Simulation summary

- Al6AsP2Sb3 in Pmm2: PET-OMat-S (machine-learned potential) volume 26 Å³ per atom
- ordered W0.5Mo0.5N in Cmce, neutral Mo vacancy, supercell size: 32 atoms: DFT (PBE) mean outward shift of the defect site's first shell of neighbours -0.006 Å, largest shift of a host atom 0.122 Å
- InGaAlSb3 in Pm: r2SCAN meta-GGA volume 31 Å³ per atom
- CsNa2BO3, (100) film, about 9 Å thick, with S for the outermost O: RPBE ionization potential 3.2 eV
- Ni3Sn3Bi intermetallic in Cm: DFT-LDA density of states within about 0.4 eV of the Fermi level 0.464 states/eV per atom
- Mo2CoS4 (molybdenum cobalt sulfide) in C2/m, (100) slab, 11.0 Å thin film: DFT (PBE) (remark: doubtful: it includes the strain energy of another functional's geometry) surface energy 2.3 J/m²
- HfZrSn4S8Se4 in P1: HSE06 hybrid DFT calculated widest gap near the Fermi level 1.326 eV, calculated gap between filled and empty levels 1.326 eV
- SnSi3O8 in P2: r2SCAN meta-GGA mean electron effective mass 0.38 electron masses